Relaxed structures from a DFT study of these cases:
- interstitial B in Ta4N5 (I4/m)
- a neutral N vacancy in Ta4N5 (I4/m); the lowest of the inequivalent N sites
- B trapped at a vacancy of N in Ta4N5 (I4/m); the lowest of the inequivalent N sites
- a neutral Ta vacancy in Ta4N5 (I4/m)
- B trapped at a vacancy of Ta in Ta4N5 (I4/m)
- B migration by the interstitial mechanism in Ta4N5 (I4/m)

They can include metastable forms, forms that only their symmetry keeps from distorting, and reference structures, such as a clean host or a free molecule. Many lattices were held, and may come from another functional. Learned potentials proposed many of the starting structures, and made any amorphous part.

A supercell (1 B, 75 N and 59 Ta atoms), relaxed in r2SCAN:
135
Lattice="10.3099 -3.4366 6.411 -3.4366 -10.3099 -6.411 3.4366 10.3099 -6.411" pbc="T T T"
Ta 1.951 -0.732 -10.701
N 0.006 0.008 -10.68
Ta 0.726 1.949 -10.646
N 0.654 -4.751 -8.582
Ta 1.485 -2.713 -8.623
N 6.226 -2.132 -8.584
N 4.751 0.681 -8.568
Ta 2.701 1.477 -8.589
N 3.434 -3.435 -8.533
N -0.639 -2.132 -8.536
Ta 4.156 -1.481 -8.481
N 2.129 -0.636 -8.526
N 3.445 3.396 -8.51
Ta 1.5 4.158 -8.531
Ta -0.716 -8.824 -6.388
Ta 1.919 -7.591 -6.373
N -0.005 -6.86 -6.405
Ta -1.93 -6.152 -6.44
N 2.806 -5.551 -6.381
Ta 0.722 -4.899 -6.395
N -1.318 -4.076 -6.395
N 5.573 -4.068 -6.396
N 1.297 -2.808 -6.444
N 8.193 -2.806 -6.443
Ta 6.166 -1.931 -6.409
N 4.034 -1.4 -6.417
Ta 1.922 -0.73 -6.354
Ta 8.826 -0.745 -6.351
N 6.906 0.009 -6.406
Ta 4.942 0.635 -6.401
N 2.795 1.273 -6.422
Ta 0.713 1.944 -6.379
Ta 7.605 1.985 -6.399
N 5.543 2.743 -6.394
N 4.084 5.6 -6.414
Ta 4.798 7.652 -6.355
N 2.777 8.198 -6.432
Ta 5.444 2.706 -4.394
Ta 4.192 5.337 -4.382
Ta 1.511 -9.568 -4.326
N -0.629 -8.989 -4.288
Ta 4.159 -8.334 -4.328
Ta 2.692 -5.412 -4.32
Ta 9.641 -5.388 -4.267
N 7.531 -4.764 -4.287
Ta 5.356 -4.155 -4.31
N 3.426 -3.452 -4.273
Ta 1.504 -2.718 -4.274
Ta 8.366 -2.726 -4.284
N -0.622 -2.121 -4.287
N 6.249 -2.136 -4.253
Ta 4.172 -1.483 -4.341
N 2.126 -0.622 -4.268
N 8.984 -0.627 -4.27
Ta 2.712 1.506 -4.251
Ta 9.617 1.534 -4.298
N 3.481 3.416 -4.3
Ta 8.249 4.175 -4.345
N 2.156 6.237 -4.296
N 4.829 7.463 -4.286
N 2.133 -7.484 -4.194
N 4.732 -6.217 -4.227
N 0.643 -4.747 -4.244
N 4.749 0.648 -4.245
N 7.524 2.112 -4.23
Ta 1.524 4.141 -4.248
N 6.199 4.696 -4.192
Ta 7.603 -4.923 -2.172
N 5.612 -4.05 -2.22
N 4.077 -1.3 -2.167
Ta 1.946 -0.715 -2.183
Ta 8.825 -0.726 -2.188
N 9.674 1.298 -2.153
Ta 0.729 1.944 -2.195
N 8.184 4.075 -2.166
N 5.573 -10.952 -2.108
N 8.201 -9.691 -2.139
Ta 6.16 -8.815 -2.094
N 4.087 -8.162 -2.15
Ta 8.859 -7.619 -2.148
N 6.91 -6.879 -2.136
Ta 0.614 -4.945 -2.056
N 1.261 -2.79 -2.126
N 8.198 -2.808 -2.119
Ta 6.181 -1.925 -2.102
N 10.946 -1.326 -2.101
N 6.886 0.021 -2.123
Ta 4.935 0.712 -2.093
N 2.816 1.317 -2.105
Ta 7.6 1.973 -2.052
N 5.572 2.782 -2.128
N 12.369 2.835 -2.132
Ta 6.146 4.926 -2.079
N 10.921 5.572 -2.124
Ta 8.805 6.147 -2.086
Ta 1.987 -7.606 -1.979
Ta 4.976 -6.163 -2.016
N 2.785 -5.43 -2.038
B 3.324 -4.539 -1.097
N 3.361 -3.455 -0.241
Ta 5.409 -4.214 -0.069
N 7.525 -11.612 -0.004
N 6.252 -9.009 0.009
Ta 9.57 -5.406 0.026
N 7.515 -4.747 -0.012
N 10.303 -3.449 0.027
N 6.253 -2.141 -0.021
Ta 4.173 -1.508 0.002
N 2.122 -0.641 -0.035
N 9 -0.633 -0.024
N 4.763 0.61 -0.009
N 11.61 0.636 0.027
Ta 9.574 1.479 0.024
N 7.486 2.113 0.017
Ta 12.267 2.691 -0.029
N 10.306 3.418 0.005
Ta 8.386 4.156 -0.025
Ta 11.038 5.361 0.01
N 4.869 -6.307 0.062
Ta 8.371 -2.717 0.056
N 8.172 -9.685 2.131
N 6.843 -6.861 2.149
Ta 7.572 -4.966 2.135
N 5.534 -4.091 2.132
N 8.185 -2.818 2.141
Ta 6.142 -1.946 2.073
N 10.923 -1.322 2.12
Ta 8.801 -0.712 2.136
N 6.874 0.011 2.124
Ta 8.827 -7.598 2.192
N 4.077 -1.3 2.154
N 9.675 1.308 2.176
Ta 9.575 -5.362 4.204
N 10.305 -3.43 4.241
Ta 8.349 -2.714 4.224

A supercell (1 B, 75 N and 59 Ta atoms), relaxed in r2SCAN:
135
Lattice="10.3099 -3.4366 6.411 -3.4366 -10.3099 -6.411 3.4366 10.3099 -6.411" pbc="T T T"
Ta 1.963 -0.709 -10.728
Ta 0.729 1.953 -10.627
N 0.646 -4.738 -8.581
N 6.218 -2.162 -8.597
N -0.646 -2.119 -8.56
N 2.132 -0.623 -8.568
N 4.762 0.661 -8.571
Ta 2.717 1.501 -8.553
Ta 1.533 4.141 -8.566
N 3.426 -3.43 -8.472
Ta 1.513 -2.714 -8.485
Ta 4.156 -1.463 -8.458
N 3.484 3.424 -8.51
N 2.138 6.244 -8.514
Ta 8.816 -0.751 -6.455
Ta -0.718 -8.822 -6.434
Ta 1.92 -7.568 -6.444
N -0.009 -6.865 -6.421
Ta -1.936 -6.148 -6.422
N 2.815 -5.547 -6.404
Ta 0.71 -4.917 -6.419
N -1.312 -4.066 -6.408
N 5.546 -4.054 -6.384
N 1.29 -2.806 -6.391
N 8.187 -2.806 -6.396
Ta 6.165 -1.921 -6.42
N 4.027 -1.385 -6.398
Ta 1.909 -0.717 -6.416
N 6.911 0.021 -6.422
Ta 4.955 0.635 -6.424
N 2.79 1.288 -6.398
Ta 0.704 1.954 -6.43
N 5.559 2.743 -6.413
N 4.108 5.589 -6.404
N 2.81 8.174 -6.391
B 7.109 6.08 -4.845
Ta 5.441 2.73 -4.413
Ta 8.441 4.065 -4.365
Ta 4.128 5.38 -4.382
Ta 1.467 -9.566 -4.31
N -0.627 -8.973 -4.289
Ta 4.174 -8.33 -4.349
N 2.141 -7.52 -4.274
N 4.742 -6.226 -4.25
Ta 2.704 -5.379 -4.316
Ta 9.591 -5.351 -4.271
N 7.512 -4.737 -4.282
Ta 5.386 -4.157 -4.3
N 3.438 -3.42 -4.289
N 10.31 -3.426 -4.258
Ta 1.506 -2.718 -4.299
N -0.706 -2.146 -4.271
Ta 4.155 -1.457 -4.349
N 9.007 -0.635 -4.293
N 4.76 0.708 -4.258
Ta 9.581 1.455 -4.304
N 7.528 2.111 -4.251
N 3.457 3.424 -4.303
Ta 1.506 4.165 -4.25
N 6.306 4.974 -4.268
N 2.103 6.257 -4.299
N 0.661 -4.752 -4.23
Ta 8.359 -2.7 -4.241
N 6.231 -2.12 -4.245
N 2.133 -0.627 -4.249
Ta 2.719 1.501 -4.246
N 4.725 7.531 -4.245
N 4.084 -8.201 -2.181
Ta 8.85 -7.602 -2.188
N 2.768 -5.606 -2.209
N 5.514 -4.061 -2.174
N 4.098 -1.282 -2.161
N 9.688 1.302 -2.163
Ta 0.706 1.934 -2.176
N 5.583 2.831 -2.204
N 8.178 4.084 -2.181
N 10.929 5.542 -2.154
N 5.556 -10.937 -2.144
N 8.185 -9.688 -2.128
Ta 6.172 -8.777 -2.104
N 6.854 -6.87 -2.149
Ta 7.547 -4.966 -2.126
N 1.331 -2.807 -2.14
N 8.171 -2.822 -2.147
Ta 6.156 -1.906 -2.089
N 10.933 -1.319 -2.113
Ta 1.992 -0.747 -2.057
Ta 8.804 -0.716 -2.125
N 0.021 -0.011 -2.141
N 6.876 0.036 -2.117
Ta 4.944 0.771 -2.077
N 2.806 1.323 -2.133
Ta 7.617 1.986 -2.066
Ta 6.12 4.912 -2.064
Ta 2 -7.586 -2.008
Ta 4.817 -6.144 -2.049
Ta 0.757 -4.948 -2.002
Ta 8.8 6.128 -2.049
Ta 5.466 -4.247 -0.069
N 7.518 -11.603 0.003
N 6.253 -9.009 -0.009
Ta 4.187 -8.298 -0.014
N 4.855 -6.278 0.001
Ta 9.564 -5.379 -0.029
N 7.526 -4.752 0.002
N 10.288 -3.43 -0.007
Ta 1.567 -2.701 0.003
Ta 8.355 -2.692 -0.047
N 6.206 -2.167 0.005
Ta 4.092 -1.492 -0.011
N 2.045 -0.576 0.02
N 8.991 -0.617 0.02
N 4.768 0.633 0.015
N 11.616 0.647 -0.001
Ta 9.582 1.487 -0.015
N 7.486 2.114 0.001
Ta 12.27 2.715 0.005
N 10.317 3.429 0
Ta 8.395 4.148 -0.006
Ta 11.014 5.389 -0.047
N 3.451 -3.527 0.3
N 8.205 -9.687 2.124
N 6.948 -6.923 2.146
N 5.076 -4.016 2.148
N 8.147 -2.848 2.119
Ta 6.149 -1.897 2.099
N 10.945 -1.312 2.107
N 6.868 0.034 2.118
Ta 8.889 -7.644 2.19
Ta 7.605 -4.908 2.166
N 4.084 -1.263 2.167
Ta 8.795 -0.757 2.161
N 9.666 1.286 2.162
Ta 9.595 -5.369 4.312
Ta 8.373 -2.732 4.278
